When MoF6 adsorbed on native cobalt oxide, modelled as wurtzite CoO(0001) with 5.7 bridging OH/nm² (1.40 nm² cell) is calculated with r2SCAN+rVV10 (remark: not checked against measurements; includes a rearrangement of the surface), the adsorption energy of the intact molecule, negative when bound is -3.13 eV.

When MoCl5 adsorbed on a full inhibitor layer of methanesulfonic acid (bound by MeSO3H + NH2* → CH3SO3* + NH3; 3.4 per nm²), less one molecule per cell, on amorphous Si3N4, surface groups: 4.3 NH2/nm² + 4.3 NH/nm² (1.16 nm² cell) is calculated with rev-vdW-DF2//r2SCAN+rVV10 (remark: not checked against measurements; one patch of a glass that a learned potential made; the slab has a lower form), the adsorption energy of the intact molecule, negative when bound is -0.91 eV.

When (cyclopentadienyl)tris(dimethylamido)hafnium adsorbed on a full inhibitor layer of 2,2,6,6-tetramethyl-3,5-heptanedione (enol) (bound by Hthd → C11H19O2* + ½ H2; 1.3 per nm²), less one molecule per cell, on pristine Cu(111) (1.48 nm² cell) is calculated with optB88-vdW//r2SCAN+rVV10 (remark: not checked against measurements), the adsorption energy of the intact molecule, negative when bound is -1.58 eV.

We ran r2SCAN+rVV10 on HfCl4 adsorbed on a full inhibitor layer of acetylacetone (enol) (bound by Hacac → C5H7O2* + ½ H2; 3.3 per nm²) on pristine Mo(110) (1.54 nm² cell) (remark: not checked against measurements) and found that its adsorption energy of the intact molecule, negative when bound is -0.51 eV.

We ran optB88-vdW//r2SCAN+rVV10 on butyl(dimethylamino)dimethylsilane adsorbed on amorphous Al2O3 with 7.2 OH per nm² (2.22 nm² cell) (remark: not checked against measurements; one patch of a glass that a learned potential made; the slab has a lower form) and found that its adsorption energy of the intact molecule, negative when bound is -1.59 eV.

When TaCl5 adsorbed on a full inhibitor layer of (dimethylamino)trimethylsilane (bound by SiMe3(NMe2) → SiC5H14N* + ½ H2; 2.0 per nm²), less one molecule per cell, on pristine W(110) (1.48 nm² cell) is calculated with optB88-vdW//r2SCAN+rVV10 (remark: not checked against measurements), the adsorption energy of the intact molecule, negative when bound is -4.62 eV.

We ran r2SCAN+rVV10 on tetrakis(dimethylamido)hafnium adsorbed on a full inhibitor layer of bis(dimethylamino)dimethylsilane (bound by SiMe2(NMe2)2 → SiC6H17N2* + ½ H2; 1.2 per nm²), less one molecule per cell, on bare Pt(111) (1.67 nm² cell) (remark: not checked against measurements) and found that its adsorption energy of the intact molecule, negative when bound is -3.46 eV.

When tetrakis(tert-butoxo)hafnium adsorbed on a full inhibitor layer of bis(dimethylamino)dimethylsilane (bound by SiMe2(NMe2)2 + H* → SiC4H12N* + C2H7N; 1.7 per nm²), less one molecule per cell, on non-crystalline HfO2 with 6.7 surface OH groups per square nanometer (1.19 nm² cell) is calculated with HSE06-D3(BJ)//r2SCAN+rVV10 (remark: not checked against measurements; crowded by its periodic images; one patch of a glass that a learned potential made), the adsorption energy of the intact molecule, negative when bound is -1.66 eV.

We ran rev-vdW-DF2//r2SCAN+rVV10 on H2 adsorbed on amorphous WO3 with 4.1 OH per nm² (a model of tungsten's native oxide), carrying the product of O-H* + Ru(EtCp)2 → O-Ru(EtCp)* + EtCpH (1.46 nm² cell) (remark: not checked against measurements; one patch of a glass that a learned potential made) and found that its adsorption energy of the intact molecule, negative when bound is -0.34 eV.

We ran r2SCAN+rVV10 on Mo(C6H6)2 adsorbed on amorphous SiO2 with 4.1 OH per nm² (1.45 nm² cell) (remark: not checked against measurements; a structure isn't fully relaxed; one patch of a glass that a learned potential made; the slab has a lower form) and found that its adsorption energy of the intact molecule, negative when bound is -1.07 eV.

We ran r2SCAN+rVV10 on (2,4-dimethylpentadienyl)(ethylcyclopentadienyl)ruthenium adsorbed on non-crystalline TiO2 with 4.1 surface OH groups per square nanometer (1.46 nm² cell) (remark: not checked against measurements; one patch of a glass that a learned potential made) and found that its adsorption energy of the intact molecule, negative when bound is -1.42 eV.

We ran HSE06-D3(BJ)//r2SCAN+rVV10 on MoO2Cl2 adsorbed on a full inhibitor layer of butylphosphonic acid (bound by BuPO3H2 + OH* → PC4H10O3* + H2O; 4.7 per nm²), less one molecule per cell, on amorphous Ta2O5 with 4.7 OH per nm² (1.27 nm² cell) (remark: not checked against measurements; one patch of a glass that a learned potential made; the reference layer relaxed to a lower form; the slab has a lower form) and found that its adsorption energy of the intact molecule, negative when bound is -1.30 eV.

We ran optB88-vdW//r2SCAN+rVV10 on phenol adsorbed on bare TiN(100) (1.16 nm² cell) (remark: not checked against measurements) and found that its adsorption energy of the intact molecule, negative when bound is -1.07 eV.

When MoO2Br2 adsorbed on hydroxylated monoclinic ZrO2(-111), with 4.5 bridging OH per nm² (1.33 nm² cell) is calculated with HSE06-D3(BJ)//r2SCAN+rVV10 (remark: not checked against measurements; includes a rearrangement of the surface; the adsorbed molecule has a nearly broken bond), the adsorption energy of the intact molecule, negative when bound is -2.95 eV.

When bis(cyclopentadienyl)dimethylhafnium adsorbed on Cu2O(100) with 5.6 bridging OH/nm² (model of native copper oxide) (1.43 nm² cell) is calculated with r2SCAN+rVV10 (remark: not checked against measurements), the adsorption energy of the intact molecule, negative when bound is -0.97 eV.

We ran rev-vdW-DF2//r2SCAN+rVV10 on HfI4 adsorbed on a full inhibitor layer of butanal (bound by butanal → C4H7O* + ½ H2; 3.8 per nm²), less one molecule per cell, on pristine Ru(0001) (1.57 nm² cell) (remark: not checked against measurements) and found that its adsorption energy of the intact molecule, negative when bound is -2.17 eV.

When tetrakis(dimethylamido)molybdenum adsorbed on AlN(0001) with every outermost Al atom capped, 75% by NH2 and 25% by NH3 (1.00 nm² cell) is calculated with rev-vdW-DF2//r2SCAN+rVV10 (remark: not checked against measurements; the polar slab has an unscreened field), the adsorption energy of the intact molecule, negative when bound is -0.57 eV.

We ran rev-vdW-DF2//r2SCAN+rVV10 on tetrakis(dimethylamido)hafnium adsorbed on a full inhibitor layer of acetylacetone (enol) (bound by Hacac → C5H7O2* + ½ H2; 2.7 per nm²), less one molecule per cell, on pristine Co(0001) (1.47 nm² cell) (remark: not checked against measurements) and found that its adsorption energy of the intact molecule, negative when bound is -0.38 eV.